A neutral H vacancy in gamma-H4NI (48 atoms per supercell) was studied in r2SCAN, where its net spin moment of the cell equals 1 μB and its largest spin moment on one atom equals 0.366 μB.
Within r²SCAN+D3(BJ)-ATM, a neutral Li vacancy in K3LiIrO4 (#15) (36 atoms per supercell) is found to have a net spin moment of the cell of 11 μB and a largest spin moment on one atom of 1.367 μB.
Within B3LYP, a Cd-for-Ag substitution in Cs3K2AgSb2 (#166) (on 1 of 4 sublattice sites) (remark: doubtful) is found to have a net spin moment of the cell of 1 μB.
Within SCAN, a neutral Ga vacancy (site 2 of 3) in Ga3Al3PAs5 (#1) (24 atoms per supercell) (remark: doubtful: the moment doesn't fit the electron count, so bands are partly filled on this k-mesh) is found to have a net spin moment of the cell of 0.729 μB and a largest spin moment on one atom of 0.210 μB.
A Pb-for-Bi substitution (8-fold site) in Bi3O4Br (#123) (on 1 of 12 sublattice sites) was studied in PBEsol, where its net spin moment of the cell equals 0.999 μB and its largest spin moment on one atom equals 0.275 μB.
Within optB88-vdW, a Ge-for-P substitution in CrVO4-type AlPO4 (on 1 of 8 sublattice sites) is found to have a net spin moment of the cell of 1 μB and a largest spin moment on one atom of 0.276 μB.
Within SCAN+rVV10, a P-for-O substitution (site 2 of 3) in huntite CaMg3C4O12 (on 1 of 24 sublattice sites) is found to have a net spin moment of the cell of 1 μB and a largest spin moment on one atom of 0.383 μB.
Within PBEsol, Cr substituting for V in VRu2Si (P4/mmm) (1 in 8) (remark: doubtful: two programs disagree under PBEsol) is found to have a net spin moment of the cell of 5.457 μB.
A Ru-for-Ag substitution in Ag2ZnSnS4 (#121) (on 1 of 10 sublattice sites) was studied in r2SCAN, where its net spin moment of the cell equals 3.006 μB and its largest spin moment on one atom equals 1.986 μB.
A neutral O interstitial in PrBi2O4Br (P4/mmm) (32-atom cell) was studied in r2SCAN (remark: doubtful), where its net spin moment of the cell equals 7.464 μB.
Within LDA, a neutral Cs vacancy in CsKZnSn (#38) (32 atoms per supercell) (remark: doubtful) is found to have a net spin moment of the cell of 0.000 μB and a largest spin moment on one atom of 0.000 μB.
A W-for-Sc substitution in 2H-ScCuO2 (on 1 of 8 sublattice sites) was studied in PBEsol, where its net spin moment of the cell equals 3.001 μB and its largest spin moment on one atom equals 1.939 μB.
Within PBEsol, a N-for-S substitution (site 2 of 3) in KCeSiS4 (#11) (12.5% N doping) is found to have a net spin moment of the cell of 1 μB and a largest spin moment on one atom of 0.746 μB.
Within MS0, a Co-for-Ti substitution in Ruddlesden-Popper Sr2TiO4 (on 1 of 5 sublattice sites) is found to have a net spin moment of the cell of 1 μB and a largest spin moment on one atom of 0.605 μB.
Within HSE06, a Mg-for-Zn substitution in Mn6ZnGeN2 (#123) (on 1 of 4 sublattice sites) is found to have a net spin moment of the cell of 88.27 μB and a largest spin moment on one atom of 3.564 μB.
A vanadium-for-Pb substitution in PbSe2 (#140) (25% V doping) was studied in PBEsol+U (remark: doubtful: the moment doesn't fit the electron count, so bands are partly filled on this k-mesh), where its net spin moment of the cell equals 2.539 μB and its largest spin moment on one atom equals 2.349 μB.
Within mTASK, a Nb-for-Mo substitution (site 2 of 2) in Ba3MoO6 (#148) (on 1 of 4 sublattice sites) is found to have a net spin moment of the cell of 1.004 μB and a largest spin moment on one atom of 0.120 μB.
A Bi-for-Mo substitution in HfMoO4 (#141) (on 1 of 4 sublattice sites) was studied in WC, where its net spin moment of the cell equals 5 μB and its largest spin moment on one atom equals 1.440 μB.
A Mn-for-Si substitution in wadsleyite-type Zn2SiO4 (on 1 of 4 sublattice sites) was studied in r2SCAN, where its net spin moment of the cell equals 3 μB and its largest spin moment on one atom equals 2.476 μB.
Neutral Li at an interstitial site in RbMgBO3 (#198) (24 atoms per supercell) was studied in r2SCAN, where its net spin moment of the cell equals 1 μB and its largest spin moment on one atom equals 0.099 μB.
Within PBEsol, a neutral In vacancy (site 5 of 7) in In7GaP7As (Pm) (32-atom cell) (remark: doubtful: the moment doesn't fit the electron count, so bands are partly filled on this k-mesh) is found to have a net spin moment of the cell of 0.681 μB and a largest spin moment on one atom of 0.123 μB.
A Ga-for-Mg substitution (site 3 of 3) in ordered Mg0.375Cd0.25Zn0.375S (#6) (on 1 of 6 sublattice sites) was studied in LDA (remark: doubtful: the moment doesn't fit the electron count, so bands are partly filled on this k-mesh), where its net spin moment of the cell equals 0.621 μB and its largest spin moment on one atom equals 0.177 μB.
Within r2SCAN, a neutral F vacancy in RaCdSbF (#129) (32 atoms per supercell) (remark: doubtful) is found to have a net spin moment of the cell of 0.500 μB and a largest spin moment on one atom of 0.012 μB.
Within r2SCAN, a Mn-for-Ti substitution in LiNbO3-type ZnTiO3 (on 1 of 8 sublattice sites) is found to have a net spin moment of the cell of 3 μB and a largest spin moment on one atom of 2.610 μB.
A Zn-for-Ag substitution (3-fold site) in Ag4TeO4S (#198) (on 1 of 16 sublattice sites) was studied in vdW-DF2 (remark: doubtful), where its net spin moment of the cell equals 0.436 μB and its largest spin moment on one atom equals 0.046 μB.
A Cd-for-Sn substitution in ilmenite-type ZnSnO3 (#148) (25% Cd doping) was studied in WC, where its net spin moment of the cell equals 1.999 μB and its largest spin moment on one atom equals 0.267 μB.
A neutral N-on-Cl antisite in BaN3Cl (P21/m) (30-atom cell) was studied in r²SCAN+rVV10, where its net spin moment of the cell equals 2 μB and its largest spin moment on one atom equals 1.812 μB.
Within PBEsol, a neutral Ta antisite on the Ga site in TaNiGa (#216) (24 atoms per supercell) (remark: doubtful: the moment doesn't fit the electron count, so bands are partly filled on this k-mesh) is found to have a net spin moment of the cell of 1.656 μB and a largest spin moment on one atom of 0.421 μB.
Within r²SCAN+rVV10, Sc substituting for Cu in chalcopyrite CuAlSe2 (I-42d) (1 in 8) (remark: doubtful: the moment doesn't fit the electron count, so bands are partly filled on this k-mesh) is found to have a net spin moment of the cell of 1.563 μB and a largest spin moment on one atom of 0.762 μB.
Within mBJ, a neutral Ta antisite on the Al site in AlTiTaO6 (#102) (36 atoms per supercell) is found to have a net spin moment of the cell of 2 μB and a largest spin moment on one atom of 0.806 μB.
An Au-for-Pb substitution in SrPbHf2O6 (#38) (on 1 of 4 sublattice sites) was studied in r2SCAN, where its net spin moment of the cell equals 1 μB and its largest spin moment on one atom equals 0.513 μB.
Within v2-sregTM, a neutral Al vacancy (site 4 of 5) in GaAl5P2As4 (#156) (48 atoms per supercell) (remark: doubtful: the moment doesn't fit the electron count, so bands are partly filled on this k-mesh) is found to have a net spin moment of the cell of 1.228 μB and a largest spin moment on one atom of 0.249 μB.